Relaxed structures from a DFT study of As on Ga's site at the Ga core of the 30° Shockley partial in GaP (F-43m)

They can include metastable forms and reference structures, such as a clean host or a free molecule. Learned potentials proposed many of the starting structures, and made any amorphous part.

The defect in the perfect supercell (AsGa287P288), relaxed in r2SCAN:
576
Lattice="20.0321 -18.8864 0 20.0321 18.8864 0 0 0 15.4207" pbc="T T T"
P 20.035 -16.525 0
Ga 22.26 -15.739 0
P 15.583 -13.375 0
P 22.258 -13.379 0
Ga 17.809 -12.59 0
Ga 24.484 -12.593 0
P 11.131 -10.229 -0.001
P 17.808 -10.229 0
P 24.483 -10.232 0
Ga 13.357 -9.443 0
Ga 20.033 -9.443 0
Ga 26.708 -9.446 0
P 13.357 -7.082 -0.001
P 20.032 -7.083 -0.001
P 26.689 -7.084 0.01
Ga 8.906 -6.295 -0.001
Ga 15.582 -6.296 0
Ga 22.256 -6.296 0
Ga 28.907 -6.294 0.019
P 8.906 -3.935 0
P 15.583 -3.936 -0.001
P 22.259 -3.935 0
P 28.936 -3.933 0
P 35.618 -3.932 0
Ga 4.455 -3.148 0
Ga 11.132 -3.148 0
Ga 17.809 -3.15 0
Ga 24.485 -3.147 0
Ga 31.152 -3.115 0.018
P 4.454 -0.788 0
P 11.132 -0.788 0
P 17.809 -0.789 -0.001
P 24.485 -0.787 0
P 31.156 -0.762 0.011
P 37.843 -0.784 0
Ga 0.004 0.001 0
Ga 6.68 -0.002 0
Ga 13.357 -0.002 0
Ga 20.035 -0.001 -0.001
Ga 26.711 0.001 0
Ga 33.39 0.005 0
P 6.679 2.358 0
P 13.358 2.358 0
P 20.035 2.36 0
P 26.711 2.362 0
P 33.389 2.366 0.001
Ga 8.905 3.144 0
Ga 15.584 3.143 0
Ga 22.26 3.147 -0.001
Ga 28.936 3.152 0
Ga 35.616 3.151 0
P 8.904 5.504 0
P 15.585 5.503 0.001
P 22.261 5.508 -0.001
P 28.936 5.512 -0.001
Ga 11.131 6.289 0.001
Ga 17.81 6.293 0
Ga 24.486 6.296 -0.001
Ga 31.163 6.297 0
P 11.131 8.65 0.001
P 17.811 8.654 0
P 24.487 8.656 0
Ga 13.367 9.407 0.013
Ga 20.037 9.443 0
Ga 26.712 9.445 -0.001
P 20.04 11.804 0.001
P 26.713 11.805 0
Ga 15.616 12.593 0.011
Ga 22.264 12.591 -0.001
P 22.262 14.952 0
Ga 17.813 15.741 0.001
P 13.428 11.751 0.108
Ga 18.921 -15.739 1.927
P 18.92 -13.378 1.927
P 25.598 -13.379 1.927
Ga 14.47 -12.589 1.928
Ga 21.146 -12.592 1.928
P 14.469 -10.229 1.927
P 21.145 -10.232 1.928
P 27.824 -10.231 1.927
Ga 10.018 -9.442 1.927
Ga 16.695 -9.443 1.927
Ga 23.37 -9.444 1.928
P 10.019 -7.082 1.927
P 16.694 -7.083 1.927
P 23.361 -7.084 1.931
P 30.048 -7.084 1.928
Ga 12.244 -6.295 1.927
Ga 18.919 -6.297 1.927
Ga 25.582 -6.296 1.935
P 5.568 -3.934 1.927
P 12.244 -3.935 1.927
P 18.921 -3.936 1.927
P 25.596 -3.934 1.929
P 32.276 -3.932 1.927
Ga 7.793 -3.148 1.927
Ga 14.47 -3.149 1.927
Ga 21.147 -3.148 1.927
Ga 27.821 -3.146 1.928
Ga 34.503 -3.146 1.928
P 1.117 -0.786 1.928
P 7.793 -0.788 1.927
P 14.47 -0.789 1.927
P 21.147 -0.788 1.927
P 27.823 -0.784 1.929
P 34.502 -0.786 1.927
Ga 3.342 0 1.928
Ga 10.019 -0.002 1.927
Ga 16.696 -0.003 1.927
Ga 23.373 0 1.927
Ga 30.044 0.019 1.936
Ga 36.728 0.001 1.927
P 3.342 2.361 1.927
P 10.018 2.358 1.928
P 16.697 2.357 1.927
P 23.373 2.361 1.927
P 30.046 2.375 1.932
P 36.727 2.361 1.927
Ga 5.567 3.147 1.927
Ga 12.244 3.144 1.928
Ga 18.922 3.146 1.927
Ga 25.599 3.149 1.927
Ga 32.276 3.152 1.928
P 12.245 5.503 1.928
P 18.923 5.507 1.927
P 25.599 5.509 1.927
P 32.276 5.512 1.928
Ga 7.792 6.294 1.927
Ga 14.476 6.278 1.936
Ga 21.148 6.295 1.927
Ga 27.824 6.298 1.927
P 14.479 8.634 1.939
P 21.149 8.655 1.927
P 27.825 8.658 1.927
Ga 10.017 9.441 1.929
Ga 16.699 9.441 1.929
Ga 23.374 9.444 1.927
P 16.717 11.803 1.938
P 23.376 11.804 1.927
Ga 18.938 12.59 1.935
Ga 25.601 12.592 1.927
P 18.926 14.952 1.928
Ga 21.15 15.74 1.928
Ga 32.273 -6.293 1.951
P 20.034 -16.526 3.855
Ga 22.26 -15.739 3.855
P 15.582 -13.378 3.855
P 22.26 -13.378 3.855
Ga 17.807 -12.591 3.855
Ga 24.485 -12.591 3.855
P 11.131 -10.228 3.855
P 17.807 -10.231 3.855
P 24.485 -10.231 3.855
Ga 13.356 -9.442 3.855
Ga 20.032 -9.444 3.855
Ga 26.71 -9.443 3.855
P 13.356 -7.082 3.854
P 20.028 -7.084 3.856
P 26.708 -7.082 3.855
Ga 8.907 -6.295 3.854
Ga 15.581 -6.296 3.854
Ga 22.252 -6.296 3.858
Ga 28.934 -6.295 3.856
P 8.906 -3.935 3.855
P 15.582 -3.936 3.854
P 22.258 -3.935 3.855
P 28.937 -3.934 3.854
P 35.616 -3.935 3.855
Ga 17.808 -3.15 3.854
Ga 4.456 -3.147 3.855
Ga 11.132 -3.149 3.855
Ga 24.483 -3.147 3.856
Ga 31.162 -3.145 3.856
P 4.455 -0.786 3.855
P 11.132 -0.788 3.855
P 17.809 -0.79 3.854
P 24.484 -0.786 3.855
P 31.161 -0.783 3.855
P 37.841 -0.787 3.855
Ga 0.003 0 3.855
Ga 6.681 0 3.855
Ga 13.358 -0.003 3.855
Ga 20.034 -0.001 3.854
Ga 26.709 0.002 3.856
Ga 33.388 0.001 3.855
P 6.68 2.361 3.855
P 13.358 2.357 3.855
P 20.035 2.359 3.854
P 26.71 2.363 3.855
P 33.388 2.362 3.855
Ga 8.906 3.147 3.855
Ga 15.586 3.138 3.858
Ga 22.26 3.147 3.854
Ga 35.614 3.148 3.855
Ga 28.934 3.156 3.858
P 8.906 5.507 3.855
P 15.589 5.496 3.861
P 22.261 5.508 3.854
P 28.935 5.515 3.857
Ga 11.132 6.293 3.855
Ga 17.811 6.292 3.856
Ga 24.486 6.296 3.854
Ga 31.162 6.298 3.855
P 11.132 8.655 3.855
P 17.812 8.654 3.856
P 24.487 8.656 3.854
Ga 13.358 9.44 3.855
Ga 20.038 9.442 3.856
Ga 26.712 9.446 3.854
P 13.36 11.802 3.865
P 20.046 11.802 3.86
P 26.714 11.806 3.854
Ga 15.586 12.591 3.855
Ga 22.269 12.591 3.857
P 22.263 14.952 3.855
Ga 17.81 15.739 3.855
Ga 18.921 -15.739 5.782
P 18.921 -13.378 5.782
P 25.599 -13.378 5.782
Ga 14.469 -12.591 5.782
Ga 21.146 -12.592 5.782
P 14.468 -10.23 5.782
P 21.146 -10.231 5.782
P 27.824 -10.231 5.782
Ga 10.018 -9.441 5.782
Ga 16.694 -9.444 5.782
Ga 23.371 -9.444 5.782
P 10.019 -7.081 5.782
P 16.691 -7.083 5.782
P 23.37 -7.083 5.782
P 30.049 -7.082 5.782
Ga 12.244 -6.295 5.782
Ga 18.916 -6.296 5.782
Ga 25.596 -6.295 5.782
Ga 32.277 -6.296 5.782
P 5.569 -3.934 5.782
P 12.244 -3.935 5.782
P 18.92 -3.936 5.782
P 25.597 -3.934 5.782
P 32.275 -3.934 5.782
Ga 7.794 -3.147 5.782
Ga 14.47 -3.15 5.782
Ga 21.145 -3.148 5.782
Ga 27.823 -3.147 5.782
Ga 34.502 -3.147 5.782
P 1.116 -0.787 5.782
P 7.794 -0.787 5.782
P 14.471 -0.79 5.782
P 21.146 -0.787 5.782
P 27.823 -0.786 5.782
P 34.501 -0.786 5.782
Ga 3.342 0 5.782
Ga 10.019 -0.001 5.782
Ga 16.698 -0.007 5.782
Ga 23.371 0.001 5.782
Ga 30.049 0.003 5.782
Ga 36.728 0 5.782
P 3.341 2.361 5.782
P 10.019 2.36 5.782
P 16.7 2.351 5.782
P 23.372 2.362 5.782
P 30.048 2.364 5.782
P 36.727 2.361 5.782
Ga 5.567 3.147 5.782
Ga 12.245 3.146 5.782
Ga 18.923 3.145 5.782
Ga 25.597 3.149 5.782
Ga 32.275 3.149 5.782
P 12.245 5.506 5.782
P 18.925 5.505 5.782
P 25.598 5.51 5.782
P 32.275 5.51 5.782
Ga 7.793 6.295 5.782
Ga 14.472 6.291 5.782
Ga 21.15 6.294 5.782
Ga 27.822 6.302 5.782
P 14.472 8.653 5.782
P 21.151 8.654 5.782
P 27.824 8.661 5.782
Ga 10.018 9.443 5.782
Ga 16.698 9.442 5.782
Ga 23.376 9.443 5.782
P 16.699 11.803 5.782
P 23.382 11.804 5.782
Ga 18.926 12.591 5.782
Ga 25.605 12.592 5.782
P 18.923 14.951 5.782
Ga 21.149 15.739 5.782
P 20.034 -16.526 7.71
Ga 22.26 -15.739 7.71
P 15.582 -13.378 7.71
P 22.26 -13.378 7.71
Ga 17.807 -12.591 7.71
Ga 24.485 -12.591 7.71
P 11.131 -10.228 7.71
P 17.807 -10.231 7.71
P 24.485 -10.231 7.71
Ga 13.356 -9.442 7.71
Ga 20.032 -9.444 7.709
Ga 26.71 -9.443 7.709
P 13.356 -7.082 7.71
P 20.028 -7.084 7.708
P 26.708 -7.082 7.709
Ga 8.907 -6.295 7.71
Ga 15.581 -6.296 7.71
Ga 22.252 -6.296 7.707
Ga 28.934 -6.296 7.708
P 8.906 -3.935 7.71
P 15.582 -3.936 7.71
P 22.258 -3.935 7.709
P 28.937 -3.934 7.71
P 35.616 -3.935 7.71
Ga 17.808 -3.15 7.71
Ga 4.456 -3.147 7.71
Ga 11.132 -3.149 7.71
Ga 24.483 -3.147 7.709
Ga 31.162 -3.144 7.708
P 4.455 -0.786 7.71
P 11.132 -0.788 7.71
P 17.809 -0.791 7.711
P 24.484 -0.786 7.709
P 31.161 -0.783 7.709
P 37.841 -0.787 7.71
Ga 0.003 0 7.71
Ga 6.681 0 7.71
Ga 13.358 -0.003 7.71
Ga 20.034 -0.001 7.71
Ga 26.709 0.002 7.709
Ga 33.388 0.001 7.71
P 6.68 2.361 7.71
P 13.358 2.357 7.709
P 20.035 2.359 7.71
P 26.71 2.363 7.709
P 33.388 2.362 7.71
Ga 8.906 3.146 7.71
Ga 15.586 3.138 7.707
Ga 22.26 3.147 7.71
Ga 35.614 3.148 7.71
Ga 28.934 3.156 7.706
P 8.906 5.507 7.71
P 15.589 5.497 7.704
P 22.261 5.508 7.711
P 28.935 5.515 7.708
Ga 11.132 6.293 7.71
Ga 17.811 6.292 7.709
Ga 24.486 6.296 7.71
Ga 31.162 6.298 7.709
P 11.132 8.655 7.709
P 17.812 8.654 7.709
P 24.487 8.656 7.71
Ga 13.358 9.44 7.71
Ga 20.038 9.442 7.709
Ga 26.712 9.446 7.711
P 13.36 11.802 7.7
P 20.046 11.803 7.705
P 26.714 11.806 7.711
Ga 15.586 12.591 7.71
Ga 22.269 12.591 7.707
P 22.263 14.952 7.709
Ga 17.81 15.739 7.71
Ga 18.921 -15.739 9.637
P 18.92 -13.378 9.637
P 25.598 -13.379 9.637
Ga 14.47 -12.589 9.637
Ga 21.146 -12.592 9.637
P 14.469 -10.229 9.637
P 21.145 -10.232 9.637
P 27.823 -10.231 9.637
Ga 10.018 -9.442 9.638
Ga 16.695 -9.443 9.637
Ga 23.37 -9.445 9.636
P 10.019 -7.082 9.638
P 16.694 -7.083 9.637
P 23.36 -7.084 9.633
P 30.048 -7.084 9.636
Ga 12.244 -6.295 9.638
Ga 18.919 -6.297 9.637
Ga 25.582 -6.295 9.629
Ga 32.272 -6.293 9.614
P 5.568 -3.934 9.637
P 12.244 -3.935 9.638
P 18.921 -3.936 9.638
P 25.595 -3.934 9.636
P 32.276 -3.932 9.637
Ga 7.793 -3.148 9.637
Ga 14.47 -3.149 9.638
Ga 21.147 -3.148 9.637
Ga 27.821 -3.145 9.636
Ga 34.503 -3.146 9.636
P 1.117 -0.786 9.637
P 7.793 -0.788 9.637
P 14.47 -0.788 9.638
P 21.147 -0.788 9.638
P 27.823 -0.784 9.636
P 34.502 -0.786 9.637
Ga 3.342 0 9.637
Ga 10.019 -0.002 9.637
Ga 16.696 -0.003 9.638
Ga 23.373 0 9.637
Ga 30.044 0.019 9.629
Ga 36.728 0.001 9.638
P 3.341 2.361 9.637
P 10.018 2.358 9.637
P 16.697 2.357 9.637
P 23.373 2.361 9.638
P 30.046 2.375 9.632
P 36.727 2.361 9.637
Ga 5.567 3.147 9.637
Ga 12.244 3.144 9.637
Ga 18.922 3.146 9.638
Ga 25.599 3.149 9.637
Ga 32.276 3.152 9.636
P 12.245 5.503 9.636
P 18.923 5.507 9.637
P 25.599 5.509 9.638
P 32.276 5.512 9.637
Ga 7.792 6.294 9.637
Ga 14.476 6.278 9.629
Ga 21.148 6.295 9.638
Ga 27.824 6.298 9.637
P 14.479 8.635 9.626
P 21.149 8.655 9.637
P 27.825 8.658 9.638
Ga 10.017 9.441 9.636
Ga 16.699 9.441 9.636
Ga 23.374 9.443 9.638
P 16.716 11.803 9.627
P 23.376 11.804 9.637
Ga 18.938 12.59 9.63
Ga 25.601 12.592 9.638
P 18.926 14.952 9.636
Ga 21.15 15.74 9.637
Ga 28.907 -6.294 11.545
Ga 31.151 -3.115 11.545
P 13.427 11.752 11.457
P 20.035 -16.525 11.565
Ga 22.26 -15.739 11.565
P 15.583 -13.375 11.565
P 22.258 -13.379 11.565
Ga 17.809 -12.59 11.565
Ga 24.484 -12.593 11.564
P 11.131 -10.229 11.565
P 17.808 -10.229 11.565
P 24.482 -10.232 11.564
Ga 13.357 -9.443 11.565
Ga 20.034 -9.444 11.565
Ga 26.708 -9.446 11.564
P 13.357 -7.082 11.565
P 20.032 -7.083 11.565
P 26.689 -7.084 11.554
Ga 8.906 -6.295 11.565
Ga 15.582 -6.296 11.565
Ga 22.256 -6.296 11.565
P 8.906 -3.935 11.565
P 15.583 -3.936 11.565
P 22.259 -3.935 11.565
P 28.936 -3.933 11.564
P 35.618 -3.932 11.565
Ga 4.455 -3.148 11.565
Ga 11.132 -3.148 11.565
Ga 17.809 -3.15 11.565
Ga 24.485 -3.147 11.564
P 4.454 -0.788 11.565
P 11.132 -0.788 11.565
P 17.809 -0.789 11.565
P 24.485 -0.787 11.565
P 31.155 -0.761 11.553
P 37.843 -0.784 11.565
Ga 0.004 0.001 11.564
Ga 6.68 -0.002 11.565
Ga 13.357 -0.002 11.565
Ga 20.035 -0.001 11.565
Ga 26.711 0.001 11.564
Ga 33.39 0.005 11.564
P 6.679 2.358 11.565
P 13.358 2.358 11.565
P 20.035 2.36 11.565
P 26.711 2.362 11.565
P 33.389 2.366 11.564
Ga 8.905 3.144 11.564
Ga 15.584 3.143 11.565
Ga 22.26 3.147 11.565
Ga 28.936 3.152 11.565
Ga 35.616 3.152 11.564
P 8.904 5.504 11.565
P 15.585 5.503 11.564
P 22.261 5.508 11.565
P 28.937 5.512 11.565
Ga 11.13 6.288 11.564
Ga 17.81 6.293 11.565
Ga 24.486 6.296 11.565
Ga 31.163 6.297 11.565
P 11.13 8.65 11.563
P 17.811 8.654 11.565
P 24.487 8.656 11.565
Ga 13.366 9.407 11.552
Ga 20.037 9.443 11.565
Ga 26.712 9.445 11.565
P 20.04 11.804 11.564
P 26.713 11.805 11.565
Ga 15.616 12.594 11.554
Ga 22.264 12.591 11.565
P 22.262 14.952 11.565
Ga 17.813 15.741 11.564
Ga 18.927 -15.732 13.493
P 18.923 -13.373 13.493
P 25.589 -13.389 13.493
Ga 14.47 -12.59 13.493
Ga 21.149 -12.589 13.493
P 27.807 -10.253 13.493
P 14.469 -10.229 13.493
P 21.147 -10.229 13.493
Ga 10.018 -9.442 13.493
Ga 16.695 -9.443 13.493
Ga 23.372 -9.443 13.493
P 10.019 -7.082 13.493
P 16.694 -7.083 13.493
P 23.369 -7.082 13.493
P 29.904 -7.14 13.492
Ga 12.244 -6.295 13.493
Ga 18.919 -6.296 13.493
Ga 25.594 -6.295 13.493
As 32.269 -6.293 13.493
P 5.568 -3.934 13.493
P 12.244 -3.935 13.493
P 18.921 -3.936 13.493
P 25.598 -3.934 13.492
P 32.278 -3.773 13.492
Ga 7.793 -3.148 13.493
Ga 14.47 -3.149 13.493
Ga 21.147 -3.148 13.493
Ga 27.822 -3.146 13.492
Ga 34.527 -3.116 13.493
P 1.115 -0.788 13.493
P 7.793 -0.788 13.493
P 14.47 -0.788 13.493
P 21.147 -0.788 13.493
P 27.824 -0.785 13.493
P 34.517 -0.762 13.493
Ga 3.34 -0.003 13.493
Ga 10.019 -0.002 13.493
Ga 16.697 -0.003 13.493
Ga 23.373 0 13.493
Ga 30.048 0.006 13.493
Ga 36.739 0.017 13.493
P 3.338 2.357 13.493
P 10.018 2.359 13.493
P 16.697 2.357 13.493
P 23.373 2.361 13.493
P 30.049 2.366 13.493
P 36.734 2.374 13.493
Ga 5.562 3.14 13.493
Ga 12.244 3.145 13.493
Ga 18.922 3.146 13.493
Ga 25.599 3.148 13.493
Ga 32.276 3.15 13.493
P 12.245 5.505 13.493
P 18.922 5.507 13.493
P 25.599 5.509 13.493
P 32.276 5.511 13.493
Ga 7.781 6.278 13.493
Ga 14.473 6.287 13.493
Ga 21.148 6.295 13.493
Ga 27.824 6.298 13.493
P 14.474 8.649 13.493
P 21.149 8.656 13.493
P 27.824 8.658 13.493
Ga 9.999 9.405 13.493
Ga 16.699 9.44 13.493
Ga 23.374 9.443 13.493
P 16.703 11.802 13.493
P 23.376 11.804 13.493
Ga 18.929 12.59 13.493
Ga 25.601 12.592 13.493
P 18.923 14.951 13.493
Ga 21.149 15.738 13.493
